Simulation summary

1. rock-salt CTi in Fm-3m, cubic, Cu in dilute solid solution: r²SCAN Cu impurity relaxation volume Ω_rel 9.7 Å3, solution enthalpy difference (at saturation minus from the element) 0.00 eV
2. FeVO3 in R-3: r2SCAN+U overpotential for water oxidation to O₂ 1.24 V, ΔG(OH* → O*) 2.47 eV, Gibbs free energy of OH adsorption 0.13 eV, abs(ΔG_O* − ΔG_OH* − 1.6 eV) 0.87 eV
3. Ga3Na3O12Sb4 in I-43d, cubic: r²SCAN bulk modulus 41 GPa
4. Cu3Sc2AlO6 in P-3m1: HSE calculated smallest valence-to-conduction band separation at the same k-point 3.64 eV